First-principles data

amorphous InGaZnO₄ quenched at 270 K/ps, O atom (of those within 4 Å) whose 1s level changes most at an O vacancy (charge 0) by LAK ΔSCF on r²SCAN geometries (remark: not checked against measurements; a learned potential made the glass; some sites may ionize in a larger cell; some sites aren't minima in HSE06; some sites include a lasting rearrangement of the glass) → avg. ΔBE(O 1s) (32 sites, vs. mean O BE of the defect-free film) -0.08 eV, O 1s binding energy minus its mean over O atoms in the defect-free film, lowest of 32 sites -1.04 eV, ΔBE(O 1s) relative to the O mean in the defect-free film (max of 32 sites) 0.71 eV, dispersion (1 s.d.) of oxygen 1s core-level shifts among 32 sites 0.46 eV, O 1s core-level shift (CLS) from the mean O 1s binding energy of the defect-free film, averaged over the 3 sites with 2 Ga and 1 Zn nearest neighbours 0.18 eV, average O 1s binding energy shift of the 3 O atoms coordinated by 2 In, 1 Ga and 1 Zn, with respect to the O average in the defect-free film -0.16 eV
Ce-doped polar orthorhombic HfO₂ (Pca2₁) with Ce on 6.25% of cation sites, Hf₃₀Ce₂O₆₄ SQS (one configuration), (001) film, in-plane strain 0% biaxial, single domain, long axis labelled 1, polarization axis labelled 3 with its sense taken from the fluorite parent by DFT-LDA (remark: not checked against measurements) → piezoelectric coefficient e33 -1.55 C/m2, piezoelectric coefficient e31 -1.22 C/m2, piezoelectric coefficient e32 -1.37 C/m2, piezoelectric coefficient e15 -0.12 C/m2, piezoelectric coefficient e24 0.72 C/m2
RuAl(110) surface carrying 4.0 adsorbed oxygen atoms per nm², with no adsorbates beforehand, 1.00 nm² surface cell by r²SCAN+rVV10 (remark: from a provisional projection; r2SCAN+rVV10's magnetism here may be an artefact; this coverage is unstable against its neighbours, or a lower structure was missed) → avg. ICOHP (Ru–Al back bonds, intact), before modification, surface Ru binding 1 added O -1.94 eV, back-bond strength as mean ICOHP after modification, intact Ru–Al bonds of surface Ru bonded to 1 added O -1.77 eV
amorphous Al2O3 with 7.2 OH per nm², reaction O-H* + SiH3Cl → O-SiH2Cl* + H2, 1.11 nm² cell by HSE06-D3(BJ)//r²SCAN+rVV10 (remark: r2SCAN+rVV10 missed its lab check on barriers; a higher saddle may lie on the way; one patch of a glass that a learned potential made; other bonds change too; the slab has a lower form) → ETS − E(separated reactants) 0.07 eV
Fe-doped m-Hf₀.₅Zr₀.₅O₂ (P21/c), 6.25 cat% Fe, with 1.56% compensating O vacancies, stress-free, Hf₁₅Zr₁₅Fe₂O₆₃ SQS supercell, one configuration by HSE06 hybrid DFT (remark: not checked against measurements) → calculated band gap (counting any defect levels) 3.8 eV
transition state for H diffusion into Al-terminated Al₃Ti(110), 1.4 H/nm², most stable subsurface site at depth ≤ 2.15 Å ↔ most stable site at depth 2.15–4.3 Å by rev-vdW-DF2 → largest shift in a host atom's position 0.29 Å, host strain energy E_strain 0.15 eV
ScF₃(100) at its fivefold site, reaction Sc* + 3 F* + 3 Sn(acac)2(g) → Sc vacancy + Sc(acac)3(g) + 3 SnF(acac)(g) at a top Sc atom (originally bonded to 5 F), 1.62 nm² surface cell by r²SCAN+rVV10 (remark: this method missed its lab check on which materials etch; the vacancy's form may be peculiar to r2SCAN+rVV10) → overall reaction energy, normalized per atom removed 3.45 eV
gas-phase dissociative ionization e⁻ + Mg(NH2)(OtBu) → Mg(NH2)⁺ + OtBu + 2 e⁻ by ωB97M-V//ωB97X-D3(BJ) (remark: not checked against measurements) → thermochemical onset at 0 K 11.22 eV
slab model of the orthorhombic Pca21 HfO₂ (001) surface (free-standing, 6 cation layers), polar axis along c, under -1.5% biaxial strain, clean surfaces labeled by the as-cut polarization by r²SCAN+rVV10 (remark: not checked against measurements; the film left that phase as it relaxed, and what it became depends on the search) → average bond distance in metal layer 1 counting from the positively polarised surface 2.042 Å, average bond distance in metal layer 2 counting from the positively polarised surface 2.099 Å, average bond distance in metal layer 3 counting from the positively polarised surface 2.106 Å, average bond distance in metal layer 4 counting from the positively polarised surface 2.106 Å, average bond distance in metal layer 5 counting from the positively polarised surface 2.099 Å, average bond distance in metal layer 6 counting from the positively polarised surface 2.042 Å
4H-SiC, Al-C pair (Al_{Si}–Cᵢ), 4H polytype, charge -1, Cs symmetry, local vibrational mode: the highest of 2, mainly a stretch of C-C by RPBE at r²SCAN's lattice → harmonic vibrational wavenumber 1527 1/cm
hydroxylated m-ZrO₂(1̄11) slab with 4.5 bridge-bonded OH per nm² of surface, O atom (bonded to C, and to Zr of the surface) of intact adsorbed Mo(CO)6, 0.75 nm⁻² coverage by PBEsol ΔSCF on r²SCAN+rVV10 geometries (remark: not checked against measurements) → core-level O 1s binding-energy shift (relative to O bonded to C in gaseous hexacarbonylmolybdenum) -0.74 eV
reaction [Ag(NH₃)(H₂O)₃]⁺ ⇌ [Ag(NH₃)(OH)] + 2 H₂O + H⁺ in aqueous solution by LC-ωPBE-D3(BJ)/SMD//B3LYP-D4 with no outer waters and a literature proton hydration energy (remark: the same calculation in ωB97M-V/SMD missed its lab check; the method's mean absolute error on like measurements is 4.1 log units) → pKa (25 °C) 9.1
YVB₄ (Pbam, no. 55), r2SCAN-relaxed structure, c < a < b by r²SCAN+SOC + Boltzmann transport with a constant relaxation time (remark: the same calculation in r2SCAN missed its lab check on Hall coefficients for a constant mean free path; so anisotropic that a polycrystal's value can lie far from the mean) → 295 K ordinary Hall coeff. (low field, B along a, − for electrons, + for holes) -31.7 ×10⁻¹⁰ m³/C, weak-field ordinary Hall coefficient at 295 K with the magnetic field along the b axis -23.8 ×10⁻¹⁰ m³/C, ordinary part of the weak-field Hall coefficient at 295 K for H//c (RH < 0 if electron-like) 14.3 ×10⁻¹⁰ m³/C, direction-averaged ordinary low-field Hall coefficient RH at 295 K (negative for electrons) -13.7 ×10⁻¹⁰ m³/C
step AlCl(ad) + H(ad) → HCl(ad) + Al(ad) on the W (110) facet by RPBE//rev-vdW-DF2 (remark: the top lies below the separated reactants or products) → activation barrier with respect to the separately adsorbed reactants 2.41 eV
α-quartz SiO2(10-10) with 7.6 vicinal silanols per nm², reaction O-H* + SiMe3(NMe2) → O-SiMe3* + HNMe2 (first ligand exchange), 1.31 nm² cell by rev-vdW-DF2//r²SCAN+rVV10 (remark: not checked against measurements) → pre-reaction adsorption energy, negative when bound -0.92 eV, reaction energy from separated reactants to separated products, best site found -0.78 eV
electron-induced dipolar dissociation of gaseous HO₂ into O⁻ and OH⁺, parent molecule: hydroperoxyl radical by PBE0-D3(BJ)//ωB97X-D3(BJ) (remark: not checked against measurements) → thermochemical onset at 0 K 14.48 eV